RPBE + dilute-defect thermodynamics predicts that orthorhombic AlCu3 in Pmmn, orthorhombic (Cu content 0.2 at.% above stoichiometry, b axis longer than a) (remark: the same calculation in r2SCAN missed its lab check on diffusion in compounds; a lower path may exist) has an E_a = E_f + E_m for diffusion along [010] mediated by Al antisite-vacancy pairs at 300 °C, effective value of 2.17 eV and a Q_2V,eff (∥ b, 300 °C), E_f,2V + E_m,2V of 2.73 eV. PBEsol + dilute-defect thermodynamics predicts that orthorhombic Al3Ni5 in Cmmm, orthorhombic (Al content 0.2 at.% above stoichiometry, b axis longer than a) (remark: the same calculation in r2SCAN missed its lab check on diffusion in compounds; a lower path may exist) has an E_a = E_f + E_m for diffusion along [010] mediated by Al antisite-vacancy pairs at 300 °C, effective value of 3.04 eV, a Q_2V,eff (∥ b, 300 °C), E_f,2V + E_m,2V of 4.01 eV and an effective activation energy for diffusion via Al interstitials along the b axis at 300 °C (formation + migration) of 5.19 eV. r²SCAN + dilute-defect thermodynamics predicts that tetragonal Al3Os2 in I4/mmm, tetragonal (0.2 at.% Al-rich) (remark: this method missed its lab check on diffusion in compounds; a lower path may exist; uses lower magnetic states in which it wasn't relaxed) has an E_a = E_f + E_m for diffusion along [001] mediated by Al antisite-vacancy pairs at 300 °C, effective value of 3.73 eV, an E_a = E_f + E_m for diffusion along [001] mediated by Os antisite-vacancy pairs at 300 °C, effective value of 8.39 eV, a Q_eff for c-axis diffusion via divacancies at 300 °C, E_f + E_m of 6.93 eV, an effective activation energy of Al interstitial diffusion along the c axis at 300 °C (formation + migration) of 6.80 eV and an effective activation energy of Os interstitial diffusion along the c axis at 300 °C (formation + migration) of 8.49 eV. RPBE + dilute-defect thermodynamics predicts that trigonal Al3Ni2 in P-3m1, trigonal (0.2 at.% Al-rich) (remark: the same calculation in r2SCAN missed its lab check on diffusion in compounds; a lower path may exist) has an E_a = E_f + E_m for diffusion along [001] mediated by Al antisite-vacancy pairs at 300 °C, effective value of 2.61 eV, an E_a = E_f + E_m for diffusion along [001] mediated by Ni antisite-vacancy pairs at 300 °C, effective value of 6.66 eV, a Q_eff for c-axis diffusion via divacancies at 300 °C, E_f + E_m of 4.01 eV and an effective activation energy of Ni interstitial diffusion along the c axis at 300 °C (formation + migration) of 5.42 eV. RPBE + dilute-defect thermodynamics gives orthorhombic Al3Ni in Pnma, orthorhombic (0.2 at.% Ni-rich) (remark: the same calculation in r2SCAN missed its lab check on diffusion in compounds; a lower path may exist) an E_a = E_f + E_m for diffusion along [010] mediated by Al antisite-vacancy pairs at 300 °C, effective value of 6.09 eV and an E_a = E_f + E_m for diffusion along [010] mediated by Ni antisite-vacancy pairs at 300 °C, effective value of 1.93 eV. PBEsol + dilute-defect thermodynamics gives tetragonal zirconium trialuminide in I4/mmm, tetragonal (tetragonal D0_23, Al excess of 0.2 at.%) (remark: the same calculation in r2SCAN missed its lab check on diffusion in compounds; a lower path may exist) an apparent basal-plane diffusion activation energy at 300 °C, Al antisite–vacancy complex mechanism, formation plus migration of 3.40 eV and an in-plane (⟂ c) effective diffusion activation energy at 300 °C, divacancy mechanism, including formation and migration terms of 4.28 eV. r²SCAN + dilute-defect thermodynamics gives Al2Ti in Cmmm (0.2 at.% excess Al, with the a axis shorter than b) (remark: this method missed its lab check on diffusion in compounds; may not be converged with the cell's size; uses lower magnetic states in which it wasn't relaxed) an E_a = E_f + E_m for diffusion along [010] mediated by Al antisite-vacancy pairs at 300 °C, effective value of 3.03 eV.